DFT results

Q: What does PBE+D3(BJ) give for the Ge_Ga defect in gallium monosulfide (GaS) in R-3m (+2.4% (0001) epitaxial strain, dopant fraction 1/14)?
A: The substitution energy is 1.79 eV.

Q: What does PET-MAD-S 1.6+D3(BJ) (machine-learned potential) give for the Zn_Ga defect in Al3GaAs4 in P-43m (1 out of 4)?
A: The substitution energy is 0.55 eV.